Simulation summary

Compound, Case, Method, Remark, Result
homogeneous gas reaction in which Rh(CH2CHCH2)3 and SiH2Cl2 swap ligands to yield Rh(CH2CHCH2)2Cl and SiH2ClCH2CHCH2, -, ωB97X-D3(BJ), -, Rh-Cl distance (new bond in the first product) 2.34 Å; Rh-Cl Mayer bond order (new bond in the first product) 0.78; Hirshfeld charge on the Rh in the first product 0.38 e; Si-C distance (new bond in the second product) 1.87 Å; Si-C Mayer bond order (new bond in the second product) 1.05; Hirshfeld charge on the Si in the second product 0.34 e
B impurity in a Σ7 [-111](321) symmetric tilt boundary of FCC Ir, "at interstitial sites, 3.62 atoms nm⁻² of solute", r²SCAN + Landauer transport, this method missed its lab check on pure metals' clean boundaries; may not be converged, specific resistance added to the clean boundary's -0.124 fΩ m²; specific resistance 0.631 fΩ m²; mean electron reflection probability 55.9 %; Landauer conductance per area 0.8847 ×10¹⁵ S/m²
clean Si(001)-(2×1) surface, "neutral Pb atom on Si's site, slab model with a 2.36 nm² lateral cell", HSE06-D3(BJ)//r²SCAN+rVV10, r2SCAN+rVV10 missed its lab check, segregation energy from the ninth atomic layer to the top atomic layer (negative if favourable) -1.64 eV; segregation energy from the ninth atomic layer to the second atomic layer (negative if favourable) -0.36 eV; segregation energy from the ninth atomic layer to the third atomic layer (between the dimer rows) (negative if favourable) -0.39 eV; segregation energy from the ninth atomic layer to the third atomic layer (under a dimer row) (negative if favourable) -0.05 eV; segregation energy from the ninth atomic layer to the fourth atomic layer (between the dimer rows) (negative if favourable) -0.31 eV; segregation energy from the ninth atomic layer to the fourth atomic layer (under a dimer row) (negative if favourable) 0.17 eV
[Fe(H2O)6]^3+ + C2H3N4^- <=> [Fe(C2H4N4)(OH)(H2O)4]^2+ + H2O (aqueous), "ligand, in any protonation state: 3-amino-1,2,4-triazole", ωB97M-V/C-PCM//B3LYP-D4 with no outer waters, the same calculation in ωB97M-V/SMD missed its lab check, log10 of the binding constant at 25 °C 38.1
*Al(CH3)ClI → *Al(CH3)I + *Cl on the Al/Sc-terminated Al3Sc(111) facet, -, r²SCAN+rVV10//rev-vdW-DF2, this method puts whole depositions too far uphill, reaction energy (each species adsorbed separately) 0.00 eV
α-cristobalite SiO2(101) with 4.9 single silanols per nm², "adsorbed product of the step O-MoOCl3* + H2S → O-MoOCl2(SH)* + HCl (earlier: MoOCl4 binds at O-H and loses Cl as HCl), coverage 0.61 per nm²", r²SCAN on r²SCAN+rVV10 geometries, the product may have lower forms, shift of the vacuum level by the adsorbate (relative to the adsorbate-free surface) 0.11 eV
free-standing 1T-SnSe2 monolayer with Ge at the Sn site, -, r²SCAN+rVV10 with spin–orbit coupling, such values missed their lab check, transition level above valence band (+2/0) -0.27 eV; transition level below conduction band (+2/0) 1.35 eV; transition level relative to the vacuum level (+2/0) -6.57 eV
Ru(CH2CHCHCH2)(PhEt) adsorbed on Ru(0001), PhEt: ethylbenzene, r²SCAN+rVV10//rev-vdW-DF2, the same calculation in rev-vdW-DF2 missed its lab check on binding energies, harmonic free energy of adsorption at 10 Pa (200 °C) -2.57 eV; harmonic free energy of adsorption at 10 Pa (300 °C) -2.28 eV; harmonic free energy of adsorption at 10 Pa (400 °C) -1.98 eV
Al(C2H5)2* + RuCl2(CO)3* -> Al(C2H5)2Cl* + RuCl(CO)3* on Al-terminated RuAl (100), -, RPBE//rev-vdW-DF2, this method puts whole depositions too far uphill, reaction energy (each species adsorbed separately) -0.85 eV
O vacancy in amorphous In–Zn–O with a cation ratio In:Zn of 1:1, -, DD-PBE0, a learned potential made the glass; not checked against measurements, standard deviation over samples of the long-range migration barrier from the deepest site (charge +2) 0.15 eV
the reaction SiF2* → SiF* + F* on Si-terminated C54-TiSi2(111) precovered with 17.6 Si per nm², 1.36 nm² cell, harmonic transition-state theory on r²SCAN+rVV10//rev-vdW-DF2, "the same calculation in rev-vdW-DF2 missed its lab check on clean surfaces' barriers; the layer has a lower arrangement that the search missed; the barrier may be far too high, as the path may not begin at the reactant's lowest pose; the surface itself rearranges; the layer rearranges into a lower form than its reference; the search may have missed a lower arrangement of the layer", log10 of the reaction probability per collision from the gas (300 °C) 0.0
the gas-phase reaction Ge(nacnac)2 → Ge(nacnac) + nacnac, "nacnac: N,N'-dimethyl-2,4-pentanediiminato", a collision-limit estimate on ωB97M-V//PBE0-D3(BJ), not checked against measurements; spin-contaminated; a ground state's spin is unsure, log10 of an upper bound on the high-pressure rate constant in s⁻¹ (200 °C) 7.8; log10 of an upper bound on the high-pressure rate constant in s⁻¹ (300 °C) 10.2; log10 of an upper bound on the high-pressure rate constant in s⁻¹ (400 °C) 11.9